Simulation summary

Compound & Space group & Functional & Lowest optical phonon at the zone centre (negative if imaginary) [cm⁻¹] \\
\hline
Np2Te5 & P4_2/nmc, tetragonal & PET-OMat-S (machine-learned potential) & 30.52 \\
CsScTe2 & Ama2, orthorhombic & PET-OMAD-S (machine-learned potential) & 20.90 \\